At the r2SCAN meta-GGA level, ZnGa5Al4 in I4 shows a density of electronic states at εF of 0.37 per eV per atom. According to r2SCAN meta-GGA, Co₂Mg₃Si in Fd3̄m has a density of electronic states at εF of 0.47 per eV per atom. According to r2SCAN meta-GGA, ScHf2Pt2 in P4/mbm has a density of electronic states at εF of 0.77 per eV per atom. According to r2SCAN meta-GGA, VMnFeCo in F-43m has a density of electronic states at εF of 0.30 per eV per atom. At the r2SCAN meta-GGA level, Mn₂HfSi₂ in I4/mmm shows a density of electronic states at εF of 0.38 per eV per atom. According to r2SCAN meta-GGA, AlAg₂MgSr in I4̄m2 has a density of electronic states at εF of 0.55 per eV per atom. According to r2SCAN meta-GGA, Rh₄BaP₂ in P4₂/mnm has a density of electronic states at εF of 0.56 per eV per atom. At the r2SCAN meta-GGA level, WIrB4 in P-6m2 shows a density of electronic states at εF of 0.31 per eV per atom. According to r2SCAN meta-GGA, Y₆C₂NTe₃ in C2/m has a density of electronic states at εF of 0.26 per eV per atom. According to r2SCAN meta-GGA, CaScZn4 in F-43m has a density of electronic states at εF of 0.45 per eV per atom. According to r2SCAN meta-GGA, Ag₂Y in Imma has a density of electronic states at εF of 0.66 per eV per atom. According to r2SCAN meta-GGA, CuCe₂S₄ in P2₁/m has a density of electronic states at εF of 0.49 per eV per atom. At the r²SCAN+rVV10 level, Bi₃RhCa in Amm2 shows a density of electronic states at εF of 0.49 per eV per atom. At the r2SCAN meta-GGA level, Cr₂MnTl₃S₆ in C2/m shows a density of electronic states at εF of 0.26 per eV per atom. At the r2SCAN meta-GGA level, Zr5Si3P in P63/mcm shows a density of electronic states at εF of 0.38 per eV per atom. At the r²SCAN+U level, FeGa2TeO8 in Cmmm shows a density of electronic states at εF of 0.19 per eV per atom.